DFT results

clean GaN(10-10) slab, surface Ga atom (bonded to 3 N, and to O of the adsorbate; 0.1 Å below the adsorbate-free surface's top heavy atom; one of 5 alike) beside reacted W(CO)6 (split into C6O5W (on Ga and N) and O (on Ga)), surface concentration Γ = 1.01 nm⁻² | PBEsol ΔSCF on r²SCAN+rVV10 geometries (remark: its lab check passed, but had no case like this; its calibration, in a metal, may not carry over; other products may be lower) | binding energy E_b of the gallium 2p3/2 level with respect to the vacuum level of the surface without adsorbates (calibrated to one measured line) 1121.96 eV
clean MgO(100) slab, Ga atom (bonded to 3 C, and to O of the surface) of intact adsorbed GaEt3, surface concentration Γ = 0.71 nm⁻² | r²SCAN ΔSCF on r²SCAN+rVV10 geometries (remark: its lab check passed, but had no case like this; its calibration, in a metal, may not carry over) | binding energy E_b of the gallium 2p3/2 level with respect to the vacuum level of the surface without adsorbates (calibrated to one measured line) 1120.68 eV
amorphous InGaZnO4 with 6.9 OH per nm², surface Ga atom (bonded to 3 O, and to N of the adsorbate; 1.0 Å below the adsorbate-free surface's top heavy atom) beside the adsorbed product of the step O-H* + O-Zr(NMe2)3* → (O)2Zr(NMe2)2* + HNMe2 (earlier: Zr(NMe2)4 binds at O-H and loses NMe2 as HNMe2), coverage 0.86 per nm² | HSE06 ΔSCF on r²SCAN+rVV10 geometries (remark: its lab check passed, but had no case like this; one small patch, and a learned potential made the glass; the surface is metastable, as it has a lower form; its calibration, in a metal, may not carry over; the product may have lower forms) | binding energy E_b of the gallium 2p3/2 level with respect to the vacuum level of the surface without adsorbates (calibrated to one measured line) 1122.22 eV
F-covered AlN(0001) (3 F per 4 topmost Al), Ga atom (in C2H6Ga; bonded to 2 C, and to 2 F of the surface) of reacted GaMe3 (split into C2H6Ga (on Al and F) and CH3 (on Al)), surface concentration Γ = 1.00 nm⁻² | r²SCAN ΔSCF on r²SCAN+rVV10 geometries (remark: its lab check passed, but had no case like this; the slab has an unscreened polarization field; the slab's own field lowers the top's lines by roughly 0.55 eV against the substrate's; its calibration, in a metal, may not carry over; other products may be lower) | binding energy E_b of the gallium 2p3/2 level with respect to the vacuum level of the surface without adsorbates (calibrated to one measured line) 1124.42 eV
bare (0001) β-Si3N4, Ga atom (in C2H5Ga; bonded to C, and to 3 N of the surface) of reacted GaEt3 (split into C2H5Ga (on N) and 2 × C2H5 (on Si)), surface concentration Γ = 0.67 nm⁻² | PBEsol ΔSCF on r²SCAN+rVV10 geometries (remark: its lab check passed, but had no case like this; the surface is metastable, as it has a lower form; its calibration, in a metal, may not carry over; other products may be lower) | binding energy E_b of the gallium 2p3/2 level with respect to the vacuum level of the surface without adsorbates (calibrated to one measured line) 1122.82 eV
clean TiN(100) slab, Ga atom (in C4H10Ga; bonded to 2 C, and to N and Ti of the surface) of the adsorbed product of the step GaEt3 → GaEt2* + Et*, surface concentration Γ = 0.86 nm⁻² | r²SCAN ΔSCF on r²SCAN+rVV10 geometries (remark: its lab check passed, but had no case like this; its calibration, in a metal, may not carry over; the product may have lower forms) | Ga 2p3/2 binding energy (referenced to the Fermi level, calibrated to one measured line) 1116.27 eV
bare anatase-phase TiO2 (101) substrate, Ga atom (bonded to 3 C, and to O of the surface) of intact adsorbed GaMe3, surface concentration Γ = 0.86 nm⁻² | HSE06 ΔSCF on r²SCAN+rVV10 geometries (remark: its lab check passed, but had no case like this; its calibration, in a metal, may not carry over) | binding energy E_b of the gallium 2p3/2 level with respect to the vacuum level of the surface without adsorbates (calibrated to one measured line) 1121.38 eV
bare (010) β-Ga2O3, surface Ga atom (bonded to 3 O, and to Cl of the adsorbate; 0.1 Å above the adsorbate-free surface's top heavy atom; Ga-O 1.77 to 1.91 Å, Ga-adsorbate Cl 2.31 Å; one of 2 alike) beside reacted HfCl4 (split into Cl3Hf (on Ga and O) and Cl (on Ga)), surface concentration Γ = 0.73 nm⁻² | PBEsol ΔSCF on r²SCAN+rVV10 geometries (remark: its lab check passed, but had no case like this; the surface is metastable, as it has a lower form; its calibration, in a metal, may not carry over; other products may be lower) | binding energy E_b of the gallium 2p3/2 level with respect to the vacuum level of the surface without adsorbates (calibrated to one measured line) 1123.03 eV
clean wz-ZnO(10-10) surface, Ga atom (in C2H6Ga; bonded to 2 C, and to 2 O of the surface) of the adsorbed product of the step GaMe3 → GaMe2* + Me*, surface concentration Γ = 0.75 nm⁻² | HSE06 ΔSCF on r²SCAN+rVV10 geometries (remark: its lab check passed, but had no case like this; its calibration, in a metal, may not carry over; the product may have lower forms) | binding energy E_b of the gallium 2p3/2 level with respect to the vacuum level of the surface without adsorbates (calibrated to one measured line) 1122.33 eV